Simulation summary

Compound	Symmetry	System	Functional	Remark	Result
Pd$_7$MnP$_2$	I4/mmm	(101) surface plane, top layer Pd, then Mn and, on the other side, top layer Pd, then P	r²SCAN	-	average surface energy 1.36 J/m2; directionally averaged mean tensile surface stress f 1.5 N/m
β-Si$_3$N$_4$	-	Pd at an interstitial site	HSE	-	(1+/2+) defect level above the top of the valence band 0.35 eV; (1+/2+) defect level below the bottom of the conduction band 5.42 eV; (0/1+) defect level above the top of the valence band 2.02 eV; (0/1+) defect level below the bottom of the conduction band 3.75 eV; (1-/0) defect level above the top of the valence band 5.13 eV; (1-/0) defect level below the bottom of the conduction band 0.64 eV
IrNb	P4/mmm	(101) surface plane, top layer IrNb, then IrNb	r²SCAN	-	average surface stress (f$_{xx}$ + f$_{yy}$)/2 (positive in tension) 4.2 N/m
ZnMgS$_2$	P$\bar{4}$m2	Zn vacancy	r2SCAN with HSE06 band edges	further charges may be stable	ZPL position for electron capture by a center of charge -1 1.86 eV; lattice relaxation energy for electron capture by the -1 charge state 0.54 eV; mean phonon energy ħω for electron capture at q = -1 32 meV; lower-bound Huang-Rhys factor for capture of an electron by the defect with charge -1 16.8; classical NMP barrier (e⁻ capture, initial charge state -1) 0.80 eV; PL peak position for radiative electron capture by the -1 charge state 1.32 eV